Relaxed structures from a DFT study of one impact of a neutral 50 eV Ar atom on bare Si0.5Ge0.5(100), with buckled dimers (p(2×2)); incident along the normal, on a line that passes 0.80 Å from Ge at the top and 1.81 Å from Ge 1.5 Å below the top

They can include metastable forms, forms that only their symmetry keeps from distorting, and reference structures, such as a clean host or a free molecule. Many lattices were held, and may come from another functional. Learned potentials proposed many of the starting structures, and made any amorphous part.

A slab after an impact (55 Ge, 32 H and 56 Si atoms), relaxed in r2SCAN with the first 64 atoms held:
143
Lattice="11.0667 11.0667 0 -11.0667 11.0667 0 0 0 23.5" pbc="T T F"
H -0.809 1.954 2.036
H 0.807 3.582 2.037
H -3.584 4.721 2.046
H 1.93 4.685 2.029
H -1.934 6.326 2.044
H 3.584 6.371 2
H -6.343 7.488 2.036
H -0.83 7.505 2.044
H 4.724 7.489 2.036
H -4.725 9.119 2.042
H 0.831 9.102 2.049
H 6.342 9.119 2.042
H -9.139 10.234 2.016
H -3.599 10.225 2.018
H 1.928 10.234 2.016
H 7.467 10.225 2.018
H -7.469 11.909 2.015
H -1.946 11.907 2.006
H 3.598 11.909 2.015
H 9.121 11.907 2.006
H -6.363 12.983 2.021
H -0.809 13.021 2.036
H 4.704 12.983 2.021
H 0.807 14.649 2.037
H -4.695 14.666 2.016
H 6.372 14.666 2.016
H -3.584 15.788 2.046
H 1.93 15.752 2.029
H -1.934 17.393 2.044
H 3.584 17.437 2
H -0.83 18.571 2.044
H 0.831 20.168 2.049
Si 0 2.767 2.959
Si -2.767 5.533 2.959
Ge 2.767 5.533 2.959
Si -5.533 8.3 2.959
Si 0 8.3 2.959
Si 5.533 8.3 2.959
Ge -8.3 11.067 2.959
Ge -2.767 11.067 2.959
Ge 2.767 11.067 2.959
Ge 8.3 11.067 2.959
Ge -5.533 13.833 2.959
Si 0 13.833 2.959
Ge 5.533 13.833 2.959
Si -2.767 16.6 2.959
Ge 2.767 16.6 2.959
Si 0 19.367 2.959
Si 1.383 1.383 4.343
Ge -1.383 4.15 4.343
Si 4.15 4.15 4.343
Si -4.15 6.917 4.343
Si 1.383 6.917 4.343
Si 6.917 6.917 4.343
Ge -6.917 9.683 4.343
Ge -1.383 9.683 4.343
Ge 4.15 9.683 4.343
Ge 9.683 9.683 4.343
Ge -4.15 12.45 4.343
Si 1.383 12.45 4.343
Ge 6.917 12.45 4.343
Ge -1.383 15.217 4.343
Si 4.15 15.217 4.343
Si 1.383 17.983 4.343
Ge 2.908 8.095 5.639
Si -8.278 13.804 5.608
Si -2.725 19.344 5.628
Si 0.046 5.544 5.652
Si -2.794 8.273 5.706
Si -5.515 11.044 5.742
Si 5.549 11.031 5.719
Si 2.775 13.811 5.658
Si 0.103 16.518 5.689
Ge 5.544 16.58 5.745
Ge 0.008 0.071 5.779
Ge -2.732 2.767 5.849
Ge 0.067 11.017 5.767
Ge -2.742 13.819 5.797
Ge 2.756 19.338 5.753
Ge 3.848 5.851 6.149
Si 1.888 4.56 6.722
Ge 6.124 6.209 6.666
Ge -1.435 6.809 7.045
Si 1.471 9.42 6.976
Ge -1.33 17.898 6.983
Si -9.679 9.697 7.065
Ge 7.099 9.772 7.052
Ge 4.062 12.344 7.069
Ge -6.945 12.454 7.078
Si 1.447 15.109 7.1
Ge -4.162 9.642 7.162
Si -1.382 12.381 7.177
Si 6.881 15.186 7.168
Ge 4.163 17.955 7.222
Si -1.2 1.555 7.295
Si -3.998 15.195 7.333
Si 6.283 8.013 8.43
Ge 0.063 8.155 8.376
Si 2.749 10.742 8.399
Si -8.357 11.037 8.429
Si 0.282 13.481 8.429
Ge 0.034 19.326 8.407
Si -2.84 5.483 8.512
Ge 5.457 13.756 8.501
Si -5.543 8.291 8.626
Ge -2.757 11.057 8.63
Ge 8.46 11.171 8.612
Ge -5.458 13.789 8.629
Si -2.374 16.314 8.559
Ge 2.736 16.519 8.603
Ge 1.635 4.47 9.033
Si -0.058 2.728 9.116
Si 4.443 9.148 9.376
Si -1.051 9.745 9.739
Si 0.845 11.453 9.715
Si -3.949 7.079 9.93
Si -7.061 9.641 9.855
Ge -7.469 14.382 9.875
Ge -0.712 15.231 9.875
Si -1.558 20.465 9.91
Ge 4.147 15.146 10.044
Ge 1.347 18.009 9.978
Ge 1.359 6.79 10.091
Si 4.949 11.272 10.052
Si -9.72 12.102 10.063
Ge 6.949 12.523 10.097
Ge -1.672 4.173 10.254
Ge -3.911 12.623 10.263
Si -2.264 17.742 10.385
Si -6.077 11.616 10.599
Si -4.8 5.021 10.668
Ge 7.263 8.408 10.703
Si 2.575 9.17 10.723
Si 0.564 21.043 10.743
Si -0.864 6.369 10.766
Si 2.907 11.814 11.064
Ge 0.559 13.438 11.168
Ge -2.262 8.228 11.445
Si -0.306 16.952 11.495
Ge 2.431 19.679 11.53
Ge -7.895 12.836 11.643
Ge 7.6 14.382 11.751
Ge 2.896 14.089 12.045
